DFT results

compound & symmetry & system & functional & remark & result \\
\hline
ordered ZnTe$_{0.75}$Se$_{0.25}$ & Pmm2 & - & HSE06+D3 & - & magnetization M 0.00 μB per atom \\
Er$_{2}$CuGe$_{6}$ & Amm2, no. 38 & - & r2SCAN meta-GGA & 4f moments left out & magnetization M 0.00 μB per atom \\
FePb$_{31}$Se$_{32}$ & Fmm2 & - & r²SCAN+rVV10 & - & density 8.13 g cm⁻³; formation energy ΔE$_{cp}$ relative to the most competing phases 16 meV/atom; cohesive energy of the solid 3.58 eV atom⁻¹; electronic density of states at the Fermi level N(E$_F$) 0.00 per eV per atom \\
MgN$_2$Zr & R$\bar{3}$m & - & r2SCAN meta-GGA & - & magnetization M 0.00 μB per atom \\
magnesium metaborate & Pbcn & - & HSE06 hybrid DFT & - & calculated E$_g$ (direct) 7.34 eV \\
titanium tetranitrate & P2$_1$/c & - & r²SCAN+rVV10 & - & position of the hole polaron level relative to the valence band edge 2.98 eV; self-trapping energy E$_{ST}$ of a hole 1.06 eV \\
HgMg$_{24}$Ni$_3$O$_{32}$Zn$_4$ & I4/mmm & - & r²SCAN+U & - & calculated electronic band gap 1.94 eV \\
CGaTa$_3$ & Cmcm & - & GGA-PBEsol & - & ΔE$_f$ -0.54 eV atom⁻¹ \\
ordered Bi$_2$Se$_{0.5}$S$_{2.5}$ & R$\bar{3}$m & (10$\bar{1}$4) slab & r²SCAN+rVV10 & - & surface energy 0.44 J/m2 \\
Cd$_2$O$_7$Ru$_2$ & Fd$\bar{3}$m & (1 1 0) slab & r2SCAN meta-GGA & - & surface energy 1.32 J/m2 \\
ordered In$_{0.75}$Al$_{0.25}$N & Cm & - & an optimally tuned hybrid (PBE-based, with a spin-orbit correction) & - & calculated direct–fundamental bandgap difference (optimally tuned hybrid functional) 0.00 eV \\
Ge$_2$Ho$_2$Mg & P4/mbm & (1 0 0) slab & r2SCAN meta-GGA & - & vacuum work function 3.91 eV \\